Simulation summary

* Y2RuGa4Ge2 [#139]: r2SCAN meta-GGA calculated bandgap energy 0.0 eV
* Sc5Hf3N8 [#166]: the bands' velocities (r²SCAN, with PBEsol's spin-orbit correction) ħω_p (r2SCAN, incl. any SOC correction) 6.04 eV